First-principles data

Ta5Ga3B [P63/mcm] by r2SCAN meta-GGA => magnetic moment 0.00 μB/atom
Ni3Tl2S4 [Fmmm] by r²SCAN+rVV10 => magnetic moment 0.00 μB/atom
GaBaGe [P-6m2] by r2SCAN meta-GGA => magnetic moment 0.00 μB/atom
SrNb8O14 [Pbam] by HSE06 hybrid DFT => magnetic moment 0.00 μB/atom
Zn16AuY2 [R3m] by r2SCAN meta-GGA => magnetic moment 0.00 μB/atom
Zr3C2 [Fddd] by r2SCAN meta-GGA => magnetic moment 0.00 μB/atom
Nb2C [Fd-3m] by r2SCAN meta-GGA => magnetic moment 0.00 μB/atom
double perovskite FeCa2SbO6 by r²SCAN+U => magnetic moment 0.00 μB/atom
laitakarite (Bi4Se3) by optB86b-vdW => magnetic moment 0.00 μB/atom
vacancy-ordered double perovskite Tl2ZrCl6 [Fm-3m] by r²SCAN+rVV10 => magnetic moment 0.00 μB/atom
NaTbSi2O6 [P-1] by r2SCAN meta-GGA (remark: 4f moments left out) => magnetic moment 0.00 μB/atom
Ra2VO4 [I4/mmm] by r²SCAN+U => magnetic moment 0.00 μB/atom
hexagonal GaYO3 [P6_3cm] by HSEsol => magnetic moment 0.00 μB/atom
PaGeAs [I4/mmm] by r2SCAN meta-GGA => magnetic moment 0.00 μB/atom
CoRu3 [P-6m2] by r2SCAN meta-GGA => magnetic moment 0.41 μB/atom
Ba24Sr7GeO32 [R3m] by r2SCAN meta-GGA => magnetic moment 0.00 μB/atom
Hg7Cd24PtTe32 [Cmm2] by r²SCAN+rVV10 => magnetic moment 0.00 μB/atom
NdSmS3 [Pnma] by HSE06 hybrid DFT (remark: 4f moments left out) => magnetic moment 0.00 μB/atom
AlPt7Sr2As3 [I-4m2] by r2SCAN meta-GGA => magnetic moment 0.00 μB/atom
IrScSb [Pnma] by r2SCAN meta-GGA => magnetic moment 0.00 μB/atom
TlGd2 [P6_3/mmc] by r2SCAN meta-GGA => magnetic moment 0.00 μB/atom
CrSmO4Br [C2/m] by r²SCAN+rVV10 (remark: 4f moments left out) => magnetic moment 0.00 μB/atom
Sc5Te2 [Cmcm] by r2SCAN meta-GGA (remark: the magnetic order is undecided) => magnetic moment 0.16 μB/atom
WSr3O6 [R-3] by r2SCAN meta-GGA => magnetic moment 0.00 μB/atom
NbCs2SeBr5 [I4mm] by r²SCAN+rVV10 => magnetic moment 0.00 μB/atom
Ag2PdLa [I4/mmm] by r2SCAN meta-GGA => magnetic moment 0.00 μB/atom
U3Fe4Ge4 [Immm] by r2SCAN meta-GGA => magnetic moment 0.21 μB/atom
AgGePS [Pca2_1] by r²SCAN+rVV10 => magnetic moment 0.00 μB/atom
Sr6VO8 [Fm-3m] by r2SCAN meta-GGA (remark: the magnetic order is undecided) => magnetic moment 0.00 μB/atom
Zr3FeSi3 [C2/m] by r2SCAN meta-GGA => magnetic moment 0.00 μB/atom
Sb2OSe2 [P4/nmm] by r²SCAN+rVV10 => magnetic moment 0.00 μB/atom
ordered LiIn0.5Al0.5Te2 [I-4] by HSE06+D3 => magnetic moment 0.00 μB/atom